First-principles data

rev-vdW-DF2//r²SCAN+rVV10 run on fluorinated ZnO(10-10) (wurtzite) with an F coverage of 11.9 nm⁻², etch step HF(g) → F (on 3 Zn) + H (on 1 O), with the surface's O-Zn parted (HF splitting its H-F bond, starting over Zn and O), supercell cross-section 1.34 nm² (remark: not checked against measurements; a higher saddle may lie on the way; a lower path may exist; the saddle covers only a later part of the step; the saddle covers only part of the step; the surface is metastable, as it has a lower form) finished: reverse barrier height = 0.08 eV
PBEsol ΔSCF on r²SCAN+rVV10 geometries run on amorphous HfO2 with a surface OH density of 6.7 nm⁻², surface Hf atom (bonded to 6 O, and to Cl of the adsorbate; 3.1 Å below the adsorbate-free surface's top heavy atom) beside intact adsorbed Si2Cl6, areal coverage of 0.84 per square nanometer (remark: its lab check passed, but had no case like this; one small patch, and a learned potential made the glass; its calibration, in a metal, may not carry over; at best metastable, as a reacted form is lower; less sure for a transition metal in a compound) finished: Hf 4f7/2 BE (vs. E_vac of the adsorbate-free surface, one-point calibration to experiment) = 20.67 eV
rev-vdW-DF2 run on (CH3)2NNH2/Pt(111) finished: ΔZPVE on adsorption = 0.05 eV, net Bader charge of the adsorbate = 0.44 e, change in work function due to adsorption of one adsorbate per 1.29 nm² = -1.24 eV, highest harmonic wavenumber of the adsorbate = 3348 cm^-1
r²SCAN on r²SCAN+rVV10 geometries run on α-cristobalite SiO2(101) with 4.9 single silanols per nm², reacted Sr(C5Me5)2 (split into C10H15Sr (on O) and C10H16 (with H from the slab, with no bond to the surface)), coverage 0.61 per nm² (remark: other products may be lower) finished: adsorbate-induced vacuum level shift relative to the adsorbate-free surface = -0.25 eV
optB88-vdW//rev-vdW-DF2 run on reaction Ni(acac)2(g) + 2 BH3(g) → Ni(s) + 2 BH2OC(CH3)(CHC(CH3)(O))(g) + H2(g), acac: acetylacetonate (remark: this method missed its lab check, putting depositions too far uphill) finished: ΔE_el for the reaction = -3.84 eV, thermodynamic driving force as ΔG of reaction at 200 °C, each gas at 1 bar = -3.67 eV, thermodynamic driving force as ΔG of reaction at 300 °C, each gas at 1 bar = -3.65 eV, thermodynamic driving force as ΔG of reaction at 400 °C, each gas at 1 bar = -3.63 eV
r²SCAN+rVV10 run on unpassivated clean GaN(10-10) surface, reaction Ga(CH3)3(g) → Ga(CH3)2* + CH3* (dissociative adsorption; Ga(CH3)2 goes to the N atom and CH3 to the B atom) at two bonded surface atoms (bare B and bare N), periodic surface cell, 1.32 nm² finished: ZPE shift of the forward reaction barrier, from the adsorbed state = 0.00 eV, difference in zero-point energy between the transition state and the separated reactants = 0.04 eV, zero-point energy correction to the adsorption energy before reaction = 0.04 eV, change in the product's energy relative to the separated reactants on including ZPE = 0.08 eV
RPBE run on intergranular diffusion of N in fcc Ir along the (321)[-111] symmetric tilt CSL boundary (Σ7) (remark: the same calculation in r2SCAN missed its lab check) finished: segregation energy referenced to the solute's lowest-energy site in bulk Ir (negative values favor segregation) = -1.00 eV
rev-vdW-DF2 run on MoBr4 adsorbed on Si-terminated Mo3Si(110) precovered with 7.4 Br per nm², 1.35 nm² cell (remark: this method missed its lab check on clean surfaces) finished: adsorption energy ΔE_ads (exothermic negative) = -0.44 eV
r²SCAN+rVV10 run on hydroxylated alpha-phase Al2O3(1-102) carrying 4.1 on-top OH and 4.1 bridging OH per nm², etch step *Al + *OH + HF(g) + H2O(g) → *Al-F + H2O(g) + H2O(g) (HF turning OH into H2O, with H2O as the proton's relay), supercell cross-section 1.22 nm² (remark: not checked against measurements; a higher saddle may lie on the way; the barrier may be largely the molecule's release from another site; the saddle covers only a later part of the step; the saddle covers only part of the step) finished: ΔE‡_rev (adsorbed products → TS) = 2.50 eV
PBE0-D3(BJ)/SMD//B3LYP-D4 run on cleavage of the Al–N bond by aqueous F⁻ in the Al(NH2)2(NH3)-NHAl(NH2)2(NH3) cluster model of AlN, 3 additional explicit water molecules, 1 M etchant, alternative to the lowest pathway found, incoming group binds to the metal first (remark: this method missed its lab check; the metal has fewer neighbors than in many solids, so may react far more easily than its film; the metal may hold too few waters; ωB97M-V's barriers on metals are below measured ones; forms with a further bridge, which can be much lower, were left out) finished: ΔG‡(25 °C, largest rise from reactants or any earlier minimum) = 66.7 kJ/mol
HSE run on wurtzite GaN in P63mc, As on N's site next to Fe on Ga's site, charge 0, spin 5/2, about C3v symmetry, nucleus: As with 3 Ga at 2.27 Å and 1 Fe at 2.30 Å, part of the defect, 2.3 Å from the atom with the most spin finished: eQV_zz/h at the ⁷⁵As nucleus = 15.5 MHz, EFG asymmetry (V_xx − V_yy)/V_zz = 0.00, net spin within the atom's Voronoi cell = 0.180 electrons, N_s↑ − N_s↓ in the atom's PAW sphere = 0.017 electrons, local p-channel spin population (PAW-sphere projection) = 0.090 electrons, atomic d spin population ρ_d (PAW sphere) = 0.004 electrons
vdW-DF2 run on Cu(100) with adsorbed WCl5 and no other surface species or termination layer, molecular adsorption, coverage 0.99 nm⁻² finished: shortest interfacial Cl-Cu bond, adsorbate Cl to substrate Cu = 2.43 Å
PBEsol on HSE06 geometries run on α-quartz germanium(IV) oxide in P3_121, no. 152, Vac_{Ge}–Vac_{O} center, charge +1, spin 1/2, about C1 symmetry, nucleus: O with 1 O at 1.45 Å and 1 Ge at 1.81 Å, part of the defect, 2.82 Å from the atom with the most spin finished: a_iso(¹⁷O) = -15.8 MHz, ¹⁷O anisotropic HFCC A_aniso (A∥ = A_iso + 2A_aniso) = -16.6 MHz, ¹⁷O C_Q = -16.4 MHz, net spin within the atom's Voronoi cell = 0.098 electrons
HSE run on diamond cubic Si in Fd-3m, Au on Si's site next to interstitial Cr, in its lowest form at each charge finished: algebraically smallest eigenvalue of P_ij, the elastic dipole tensor, in the 0 charge state (positive if the crystal expands) = 2.9 eV, P_2 (q = 0), elastic dipole tensor eigenvalue with P_1 ≤ P_2 ≤ P_3 (positive for expansion) = 2.9 eV, largest principal value of the elastic dipole tensor in charge state 0 (positive for lattice expansion) = 12.8 eV
LAK on r²SCAN geometries run on amorphous GaZnO_x (Ga/Zn = 1/1), Ga atom (bonded to 5 O; 3.40 Å from the defect) at an O vacancy (charge 0; the missing O was bonded to 1 Ga and 2 Zn; nearest metals Ga at 1.5 Å, Zn at 1.8 Å, Zn at 2.1 Å, Ga at 2.8 Å and Ga at 3.3 Å) (remark: such values missed their lab check; a learned potential made the glass) finished: C_Q(⁷¹Ga) = -11.9 MHz
LAK on r²SCAN geometries run on amorphous InZnO_x (In/Zn = 1/3), H atom (neighbours Zn at 1.57 Å (which has 3 O), In at 2.09 Å (6 O); nearest O at 2.26 and 2.45 Å) at an O vacancy with one H 4.1 Å away (charge -1; as H on metal; the missing O was bonded to 1 In and 3 Zn; the metals nearest to the vacant site are In at 1.4 Å, Zn at 1.8 Å, Zn at 2.1 Å, Zn at 2.7 Å and Zn at 3.3 Å) (remark: such values missed their lab check, which had only other elements; a learned potential made the glass; it may ionize in a larger cell; metals trap two of the electrons, and in HSE06 such forms are almost never as stable as charge +1) finished: ²H QCC (C_Q) = 0.067 MHz, electric-field-gradient (EFG) asymmetry η = 0.32
BEEF-vdW on rescaled rev-vdW-DF2 geometries run on atomic hydrogen incorporated interstitially just below the (100)-oriented Rh surface, 1.7 × 10¹⁴ H atoms/cm², most stable position in the 2.15–4.3 Å depth range finished: E_abs(H) vs. ½ H2(g) (exothermic if < 0) = 0.44 eV
TASK run on extra O atom at an interstitial site near the amorphous ZrO2/amorphous Al2O3 interface, 5.1 Å from interface 2 in a-Al2O3, bonded to 2 O for q = +2 and to 3 Al for q = -2 (remark: one site in one model; the defect moves or rebonds away from this site; not converged with the cell's size; the same calculation in HSE06 missed its lab check) finished: effective correlation energy U_eff at charge state -1 = -0.30 eV
r²SCAN on HSE06 geometries run on aluminium nitride, Mg_{Al}–Zr_{Al} center, charge +1, spin 1/2, about Cs symmetry, nucleus: Al with 4 N at 1.87 to 1.91 Å, 1.91 Å from the atom with the most spin, mean of 2 alike finished: e²qQ/h of ²⁷Al = 5.25 MHz, net spin within the atom's Voronoi cell = -0.004 electrons
r²SCAN run on alpha-calcium difluoride, F_{i}–H_{i} center, charge 0, C3v symmetry, local vibrational mode: the 4th highest of 4, mostly of atoms other than the defect's H and F (remark: may lie within the host's longitudinal optical band) finished: harmonic vibrational wavenumber = 446 cm^-1
PBEsol on rescaled r²SCAN geometries run on elemental ruthenium in P6_3/mmc, no. 194, interstitial H paired with Cu substituting for Ru, separated by 1.89 Å, 4 host atoms adjacent to both, 5 Ru around H, 96-site supercell (remark: not checked against measurements) finished: binding energy of the complex (positive if association is favoured) = 0.058 eV
r²SCAN run on extra oxygen atom in an interstitial position near the (001) Si/SiO2 boundary (atomistic model 3), 6.7 Å into the Si from interface 2, bonded to 2 Si at charge 0 (remark: one site in one model; shallow levels aren't counted) finished: stable charge state throughout the Si band gap = 0.00 e
HSE run on polar orthorhombic Hf0.5Zr0.5O2 (space group Pca2_1) with 6.25% of the cations replaced by Sc and 6.25% by P, fully relaxed, single Hf14Zr14Sc2P2O64 SQS (remark: not checked against measurements; uncertain, as one strain is very soft) finished: bulk modulus (Voigt–Reuss–Hill average) = 181 GPa, G_VRH = 81 GPa
PBEsol ΔSCF on HSE06 geometries run on Al2O3/Al0.25Ga0.75N(0001), O atom (bonded to 2 Al at 1.76 to 1.79 Å and 1 Ga at 2.06 Å; 2.5 Å from the defect's centre; 1.1 Å into the amorphous Al2O3 from the interface at the Ga face (0001) of Al0.25Ga0.75N) at an O vacancy (charge +2; 3.0 Å into the amorphous Al2O3 from the interface at the Ga face (0001) of Al0.25Ga0.75N) in a stack (remark: atoms' shifts narrowly missed their lab check; one small model of the interface; the glass has partly ordered) finished: O 1s core-level shift relative to the same atom in the defect-free structure = 1.43 eV, initial-state contribution to the O 1s core-level shift relative to the same atom without the defect = 1.40 eV, O 1s chemical shift due to final-state effects, relative to the same atom in the defect-free system = 0.03 eV